Calculated properties

When Ga on Al's site near the interface of amorphous Al2O3 on amorphous In3GaZn2O8 (1.7 Å into the amorphous Al2O3 from interface 1, at a site bonded to 4 O) is calculated with HSE06 (remark: one site in one model; shallow levels aren't counted), the stable defect charge from VBM to CBM of amorphous In$_3$GaZn$_2$O$_8$ is 0.00 e.